Task: estimate the r2SCAN+U result for manganese technetium chloride (MnTcCl6) (R-3).
Answer: net magnetic moment 0.2 μB/atom